Simulation summary

Sn2Ge2SSe3 (Pm), +3.6% shear strain between [010] and [001] | rev-vdW-DF2 (remark: doubtful) | electron effective mass m*: 0.22 mₑ
trigonal Ag4ClI3 (#156), +2% uniaxial strain along [11-20], other dimensions held | LDA | electron effective mass m*: 0.20 mₑ